Simulation summary

Within DFT (LDA), Sc2InAl2N5 (space group R-3m) is found to have a computed largest eigenvalue gap in the neighborhood of the Fermi level of 1.280 eV and a computed energy of the lowest unoccupied state relative to the highest occupied state of 1.280 eV. A neutral tellurium vacancy in a sheet of Al2SeTe (simulation box of 36 atoms) was studied in HSE06@PBE, where its computed largest eigenvalue gap in the neighborhood of the Fermi level equals 1.767 eV and its computed energy of the lowest unoccupied state relative to the highest occupied state equals 1.767 eV. LaO9Ta3 (space group No. 12) was studied in DFT (r2SCAN), where its computed largest eigenvalue gap in the neighborhood of the Fermi level equals 2.821 eV and its computed energy of the lowest unoccupied state relative to the highest occupied state equals 2.821 eV. In the lab, LaO9Ta3 (perovskite) shows a band gap of 3.87 eV. Within r2SCAN+D3(BJ), I substituting for S in Cd2SSe (space group P-4m2) (1 in 8) is found to have a computed largest eigenvalue gap in the neighborhood of the Fermi level of 1.250 eV and a computed energy of the lowest unoccupied state relative to the highest occupied state of 0.000 eV. A sheet of WMoS3Se was studied in hybrid DFT (HSE06), where its computed largest eigenvalue gap in the neighborhood of the Fermi level equals 2.135 eV and its computed energy of the lowest unoccupied state relative to the highest occupied state equals 2.135 eV. Br6Ge2Mg (space group No. 164) was studied in PBE0, where its computed largest eigenvalue gap in the neighborhood of the Fermi level equals 3.801 eV and its computed energy of the lowest unoccupied state relative to the highest occupied state equals 3.801 eV. Within LAK, kesterite-type CZTS is found to have a computed largest eigenvalue gap in the neighborhood of the Fermi level of 0.763 eV and a computed energy of the lowest unoccupied state relative to the highest occupied state of 0.763 eV. Within HSE06@PBE, a neutral Cd interstitial in CdZn2O3 (space group Cmc21) (24-atom cell) is found to have a computed largest eigenvalue gap in the neighborhood of the Fermi level of 0.908 eV and a computed energy of the lowest unoccupied state relative to the highest occupied state of 0.908 eV. A neutral selenium-on-sulfur antisite defect (next to 3 In) in Ga3InS2Se2 (space group No. 156) (simulation box of 32 atoms) was studied in PBE+D3, where its computed largest eigenvalue gap in the neighborhood of the Fermi level equals 0.950 eV and its computed energy of the lowest unoccupied state relative to the highest occupied state equals 0.950 eV. Within r2SCAN+rVV10, a phosphorus substitutional on sulfur (2-fold site) in Sb2S3 (antimony trisulfide) (space group No. 62) (x_P = 8.33%) is found to have a computed largest eigenvalue gap in the neighborhood of the Fermi level of 0.900 eV and a computed energy of the lowest unoccupied state relative to the highest occupied state of 0.000 eV. As measured, undoped Sb2S3 (Pnma) has a band gap of 1.78 eV (direct). A neutral antimony-on-selenium antisite defect (6-fold site) in BiSb3Se2Te4 (space group No. 8) (simulation box of 30 atoms) was studied in r2SCANh, where its computed largest eigenvalue gap in the neighborhood of the Fermi level equals 0.217 eV and its computed energy of the lowest unoccupied state relative to the highest occupied state equals 0.000 eV. A nitrogen substitutional on oxygen in rhombohedral barium titanate (x_N = 16.7%) was studied in hybrid DFT (HSE06), where its computed largest eigenvalue gap in the neighborhood of the Fermi level equals 0.840 eV, its computed energy of the lowest unoccupied state relative to the highest occupied state equals 0.000 eV, its net magnetic moment of the simulation cell (spin only) equals 1 μB and its maximum local spin moment equals 0.650 μB. When undoped BaTiO3 (tetragonal, P4mm) is measured, the band gap is 3.26 eV (298 K).